{"formula": "rhombohedral ordered CdSn0.5Ge0.5O3", "sg": "R3", "xc": "GGA-PBEsol", "remark": "doubtful", "direction-averaged hole mass m_h (harmonic mean) [m₀]": 2.446}
{"formula": "orthorhombic Au2CuSn3", "sg": "Cmc2_1", "case": "ε_biax = +1% in the (001) plane", "xc": "PET-OMAD-S (machine-learned potential)", "V/N [A^3/atom]": 21.4}
{"formula": "NiCu2Al", "sg": "F-43m", "case": "at 1.5 GPa", "xc": "WC", "V/N [A^3/atom]": 11.6}
{"formula": "cubic gold", "sg": "Im-3m", "xc": "rVV10", "electronic DOS in a window of about ±0.2 eV centered on the Fermi energy [states/eV per atom]": 0.302, "avg. Fermi velocity v_F [10⁵ m/s]": 13.47}